First-principles data

PrNi2Bi2 in P4/nmm by r2SCAN meta-GGA → ρλ product along the least favorable axis 30.4 ×10⁻¹⁶ Ω m²
Co3Fe in Immm by r2SCAN meta-GGA → ρλ product along the least favorable axis 8.68 ×10⁻¹⁶ Ω m², transport spin polarization Pt 59 %
RuPdBaO6 in P312 by r2SCAN meta-GGA → ρλ product along the least favorable axis 147 ×10⁻¹⁶ Ω m², transport spin polarization Pt 100 %
PtPdSrSi2 in I-4m2 by r2SCAN meta-GGA → ρλ product along the least favorable axis 13.9 ×10⁻¹⁶ Ω m²
Zn2TiZr3 in Cmmm by r2SCAN meta-GGA → ρλ product along the least favorable axis 21.6 ×10⁻¹⁶ Ω m²
Al3Ga2Zn4 in P3m1 by r2SCAN meta-GGA → ρλ product along the least favorable axis 7.48 ×10⁻¹⁶ Ω m²
Ga3Rh2Mg2 in C2/m by r2SCAN meta-GGA → ρλ product along the least favorable axis 25.7 ×10⁻¹⁶ Ω m²
Hf2NiGa3 in Cm by r2SCAN meta-GGA → ρλ product along the least favorable axis 22.0 ×10⁻¹⁶ Ω m²